Calculated properties

compound, system, method, remark, mean F-Hf ICOHP for added F bonded to 2 Hf [eV], ICOBI_avg (F–Hf) for added F with 2 F–Hf bonds
"initially adsorbate-free monoclinic HfO2(001) (restructured, HF uptake of 8.5 molecules nm⁻²)", surface area of 1.05 nm² per cell, r2SCAN+rVV10, "a rebuilt layer, which a real surface needn't reach; from a provisional projection", -3.88, 0.38